Calculated properties

| crystal | symmetry | case | theory | remark | result | lab value |
|---|---|---|---|---|---|---|
| AlPbP | P3m1 | - | DFT (PBEsol) | without LO-TO splitting | maximum zone-center phonon frequency (no LO-TO splitting) 454 cm⁻¹ | - |
| Al2Ga2NAs3 | Pmm2 | - | DFT-LDA | - | DOS within ~0.2 eV of EF 0.035 states/eV per atom | - |
| Cs2KCuF6 double perovskite | - | - | MACE-MPA-0 (machine-learned potential) | without LO-TO splitting | maximum zone-center phonon frequency (no LO-TO splitting) 448 cm⁻¹ | - |
| SrAgGe3 (strontium silver germanide) | I4mm | - | rSCAN | - | calculated band gap 0.00 eV | - |
| Ga3NAs2 | P3m1 | - | DFT (PBEsol) | - | mean atomic volume 18.7 Å³ per atom | - |
| In6As5Sb | Pmm2 | - | PET-OMat-S+D3(BJ) (machine-learned potential) | - | modulus of rigidity (Hill average) 23.25 GPa; isotropic Young's modulus in the Voigt–Reuss–Hill (VRH) scheme 60.52 GPa; Hill-averaged Poisson ratio 0.302; HV (empirical estimate) 3.510 GPa; longitudinal sound velocity vl (polycrystalline) 3.845 km/s; aggregate shear-wave velocity VS 2.049 km/s | - |
| intermetallic Ca2AgAu3In2 | P-4m2 | - | DFT (PBEsol) | - | DOS within ~0.4 eV of EF 0.379 states/eV per atom; maximum phonon frequency at Γ (simulation cell) 206.5 cm⁻¹; ΔE_mix vs. Fm-3m CaAg2In and Fm-3m CaAu2In -4.677 meV per atom | - |
| intermetallic NbRh5 | Cmmm | biaxially strained by -2.4% in the (001) plane | r2SCAN meta-GGA | - | DOS within ~0.2 eV of EF 0.745 states/eV per atom; E(ε) − E(0) 24.25 meV per atom; average in-plane stress (tensile positive) -11.80 GPa | - |
| intermetallic ZnYSn2 | I4/mmm | - | r2SCAN+D3(BJ)+SOC | - | mean atomic volume 22.7 Å³ per atom | - |
| ordered Ga0.4Al0.6Sb | C2 | - | DFT (PBEsol) | - | modulus of rigidity (Hill average) 29.73 GPa; isotropic Young's modulus in the Voigt–Reuss–Hill (VRH) scheme 75.19 GPa; Hill-averaged Poisson ratio 0.264; HV (empirical estimate) 4.490 GPa; longitudinal sound velocity vl (polycrystalline) 4.425 km/s | - |
| Ti2ZrC3 (titanium zirconium carbide) | Immm | - | rMS-RPBEl | - | mean atomic volume 11.2 Å³ per atom | - |
| C54 RuAl2 | - | biaxially strained by +0.5% in the (100) plane | DFT (PBEsol) | - | E(ε) − E(0) 0.849 meV per atom; average in-plane stress (tensile positive) 1.965 GPa | - |
| NbNO | I41md | - | MS0 | - | ΔEf -1.83 eV atom⁻¹ | - |
| Ba4N3F | Pm-3m | - | HSE06 hybrid DFT | doubtful: it includes the strain energy of another functional's geometry | ΔEf -0.69 eV atom⁻¹ | - |
| Be2Si2PBi3 | C2 | - | r2SCAN+D4 | - | mean atomic volume 24.0 Å³ per atom | - |
| intermetallic Ni5Ag | P4/mmm | lattice fixed to that of Ni5Cu | HSE06 hybrid DFT | - | lowest optical phonon frequency at Γ (imaginary shown as negative) 93.34 cm⁻¹ | - |
| kesterite Cu2ZnSnSe4 | - | [110]–[001] shear strain: +4.5% | PET-OMAD-S+D3(BJ) (machine-learned potential) | - | lowest optical phonon frequency at Γ (imaginary shown as negative) 53.22 cm⁻¹ | - |
| Ru4NiPd3Si4 (ruthenium nickel palladium silicide) | I-42m | - | DFT-LDA | - | DOS within ~0.4 eV of EF 0.972 states/eV per atom; maximum spin magnetic moment on a single atom 0.001 μB | - |
| CdTe (cadmium telluride) | - | P = 1 GPa | r2SCAN meta-GGA | - | Hill-averaged Poisson ratio 0.360; longitudinal sound velocity vl (polycrystalline) 3.302 km/s; aggregate shear-wave velocity VS 1.543 km/s; θD from the mean sound velocity 159.0 K | CdTe (F-43m) at ambient pressure: Poisson's ratio = 0.4, longitudinal speed of sound = 3.08 km/s; CdTe (cubic, F-43m) at ambient pressure: Debye temperature = 160 K; CdTe (zincblende, F-43m) at ambient pressure: transverse speed of sound = 1.7 km/s (300 K) |
| YInS2 (yttrium indium sulfide) | R3m | - | TASK | - | CBM effective mass 0.59 mₑ | - |
| intermetallic MgYCo4 | F-43m | - | DFT (PBEsol) | - | ΔEf -0.13 eV atom⁻¹ | - |
| ordered Cd0.25Hg0.75Te | Amm2 | - | r2SCAN meta-GGA | - | mean atomic volume 35.5 Å³ per atom | - |
| intermetallic Ti4Cr | I4/m | - | r2SCAN meta-GGA | without LO-TO splitting | maximum zone-center phonon frequency (no LO-TO splitting) 275 cm⁻¹ | - |
| intermetallic MnCo | Pmma | - | SOGGA | - | DOS within ~0.2 eV of EF 0.971 states/eV per atom; Fermi-surface average of vF 2.795 10⁵ m/s | - |
| ScV2N3 (scandium vanadium nitride) | Immm | - | HSE06 hybrid DFT | - | DOS within ~0.2 eV of EF 0.432 states/eV per atom | - |
| α-SnSe | Pnma | +1.6% uniaxial strain along [100] | PBEsol0 | - | calculated band gap 1.59 eV | unstrained SnSe (Pnma): band gap = 0.9 eV (approximate) |
| D019 Ti3In | P6_3/mmc | - | rSCAN | - | calculated band gap 0.00 eV | - |
| Mg4SnSe2Te3 | R3m | biaxially strained by +1% in the (0001) plane | r2SCAN+rVV10 | - | E(ε) − E(0) 1.592 meV per atom; average in-plane stress (tensile positive) 1.007 GPa | - |
| Sn5SSe3Te | R3m | - | SG4 | without LO-TO splitting | maximum zone-center phonon frequency (no LO-TO splitting) 201 cm⁻¹ | - |
| intermetallic La2RhPd | Amm2 | - | DFT (PBEsol) | - | ΔEf -0.73 eV atom⁻¹ | - |
| Y3ScC2Te2 | P3m1 | - | PET-OMat-S (machine-learned potential) | without LO-TO splitting | maximum zone-center phonon frequency (no LO-TO splitting) 457 cm⁻¹ | - |
| NbTiSi4 (niobium titanium silicide) | Amm2 | - | HSE06 hybrid DFT | doubtful: it includes the strain energy of another functional's geometry | ΔEf -0.52 eV atom⁻¹ | - |